Simulation summary

An O atom (bonded to 3 Ga; 2.96 Å from the defect) at interstitial H (charge +1; as a hydroxyl; nearest metals Ga at 2.4 Å, In at 2.7 Å, Ga at 3.0 Å, Zn at 3.1 Å and Ga at 3.4 Å) in amorphous phase of In-Ga-Zn-O with 1:4:1 cation stoichiometry was studied in LAK on r2SCAN geometries (remark: such values missed their lab check; a learned potential made the glass), where its quadrupole coupling C_Q of ¹⁷O equals 3.97 MHz.
An O atom (bonded to 2 In and 2 Ga; to 1 In and 2 Ga without the defect; 1.89 Å from the defect) at an O vacancy (charge +2; the missing O was bonded to 1 In and 2 Ga; nearest metals In at 1.9 Å, Ga at 2.0 Å, Ga at 2.6 Å, Ga at 2.7 Å and In at 3.3 Å) in non-crystalline In-Ga oxide of metal composition In:Ga = 1:5 was studied in HSE06 on r2SCAN geometries (remark: such values missed their lab check; a learned potential made the glass; includes a lasting rearrangement of the glass), where its quadrupole coupling C_Q of ¹⁷O equals 3.19 MHz.
Within r²SCAN, an O atom (bonded to 2 In and 2 Zn; to 2 In and 3 Zn without the defect; 3.85 Å from the defect) at interstitial H (charge -1; as H on metal; nearest metals In at 1.8 Å, Zn at 2.6 Å, In at 3.1 Å, Zn at 3.1 Å and Zn at 3.1 Å) in non-crystalline In-Zn oxide of metal composition In:Zn = 1:1 (remark: such values missed their lab check; a learned potential made the glass; usually not the lowest form at this charge) is found to have a quadrupole coupling C_Q of ¹⁷O of 1.66 MHz and a field-gradient asymmetry η of 0.86.
Within r²SCAN, an O atom (bonded to 3 Ga; 2.54 Å from the defect) at interstitial H (charge +1; as a hydroxyl; nearest metals Zn at 2.3 Å, Ga at 2.4 Å, Zn at 2.8 Å, Ga at 3.0 Å and Ga at 3.1 Å) in non-crystalline Ga-Zn oxide of metal composition Ga:Zn = 2:1 (remark: such values missed their lab check; a learned potential made the glass) is found to have a quadrupole coupling C_Q of ¹⁷O of 5.81 MHz and a field-gradient asymmetry η of 0.35.
An O atom (bonded to 1 Ga and 3 Zn at 1.88 to 2.10 Å) (the higher in coupling of 2 such) in amorphous phase of In-Ga-Zn-O with 1:3:6 cation stoichiometry (quenched sample no. 8, free of defects) was studied in LAK on r2SCAN geometries (remark: such values missed their lab check; a learned potential made the glass), where its quadrupole coupling C_Q of ¹⁷O equals 2.28 MHz.
Within LAK on r2SCAN geometries, an O atom (bonded to 1 Ga and 2 Zn; 3.08 Å from the defect) at an O vacancy holding one H (charge +1; as H on metal; the missing O was bonded to 1 Ga and 3 Zn; nearest metals Zn at 1.8 Å, Zn at 1.9 Å, Zn at 2.8 Å, Ga at 3.0 Å and Zn at 3.2 Å) in non-crystalline Ga-Zn oxide of metal composition Ga:Zn = 1:2 (remark: such values missed their lab check; a learned potential made the glass; includes a lasting rearrangement of the glass; the sign means little, as η is near 1) is found to have a quadrupole coupling C_Q of ¹⁷O of 3.63 MHz.
Within LAK on r2SCAN geometries, an O atom (bonded to 4 In; 3.89 Å from the defect) at two interstitial H from a split H2 (charge 0; as one H on metal and a hydroxyl; the metals nearest to either H are In at 1.8 Å, In at 2.6 Å, In at 2.6 Å, In at 2.6 Å and In at 2.7 Å) in amorphous phase of In-Ga-Zn-O with 4:1:1 cation stoichiometry (remark: such values missed their lab check; a learned potential made the glass; the sign means little, as η is near 1) is found to have a quadrupole coupling C_Q of ¹⁷O of -1.19 MHz.
Within r²SCAN, an O atom (bonded to 2 In, 1 Ga and 1 Zn; 3.18 Å from the defect) at an O vacancy with one H 6.8 Å away (charge +1; as H on metal; the missing O was bonded to 2 In, 1 Ga and 1 Zn; the metals nearest to the vacant site are Zn at 1.9 Å, In at 1.9 Å, Ga at 2.3 Å, In at 2.5 Å and In at 3.4 Å) in amorphous In-Ga-Zn oxide (In:Ga:Zn = 3:2:1) (remark: such values missed their lab check; a learned potential made the glass; includes a lasting rearrangement of the glass) is found to have a quadrupole coupling C_Q of ¹⁷O of 2.75 MHz and a field-gradient asymmetry η of 0.49.